Simulation summary

When the recoil ejection of Cl from the surface of bare m-HfO₂(1̄11) surface with HCl added (0.8 per nm²) (PKA: outermost Cl with 3 Cl–Hf bonds to the surface, direction: outward normal, cell: 1.31 nm², temperature: 0 K) is calculated with r2SCAN molecular dynamics (remark: not checked against measurements; it probably comes clear as an ion, and the cost of making it neutral is counted), the recoil energy threshold is 6.06 eV and the recoil threshold energy normalised by the frozen-atom removal energy is 1.10.

When the recoil ejection of Cl from the surface of clean Ge(100)-p(2×2) buckled-dimer surface after addition of 6.3 HCl per nm² (Cl recoil perpendicular to and away from the surface, outermost site, 1 Cl–Ge surface bond, cell area 1.28 nm², 0 K) is calculated with r2SCAN molecular dynamics (remark: this method missed its lab check on differences between elements' cohesive energies), the recoil energy threshold is 4.78 eV and the recoil threshold energy normalised by the frozen-atom removal energy is 1.26.

When the recoil ejection of N from the surface of N-modified Cu(110) (2.8 N nm⁻² added to the bare surface) (outward normal impulse on the nitrogen atom, bound to the surface via 4 copper neighbors and recessed 0.02 Å from the highest atom, 0.72 nm² simulation cell at 0 K) is calculated with r2SCAN molecular dynamics (remark: this method missed its lab check on differences between elements' cohesive energies), the recoil energy threshold is 5.11 eV and the recoil threshold energy normalised by the frozen-atom removal energy is 1.09.

We ran r2SCAN molecular dynamics on the recoil ejection of F from the surface of α-cristobalite SiO2(101) with 4.9 single silanols per nm², then modified (added HF: 4.9 per nm²) (kick along the outward normal to the F atom, which has no covalent bonds to the surface and lies 1.97 Å below the highest atom, 1.63 nm² cell at 0 K) (remark: not checked against measurements; it's an ion on the surface but leaves neutral, so this includes moving an electron; may be off, as the trajectory didn't conserve energy well; it passes close to another atom) and found that its threshold energy for recoil ejection of F in the form of HF is 3.51 eV.

We ran r2SCAN molecular dynamics on the recoil ejection of MoF3S from the surface of monolayer of MoS₂ to which 2.9 F per nm² have been added (MoF₃S with 1 Mo-S bond to the surface given a translational kick straight out along the normal, its Mo starting 1.57 Å under the highest atom, in a 1.40 nm² cell at 0 K) (remark: not checked against measurements; the threshold for a recoil of one of its atoms alone could be quite different) and found that its recoil energy threshold is 2.24 eV and its recoil threshold energy normalised by the frozen-atom removal energy is 1.11.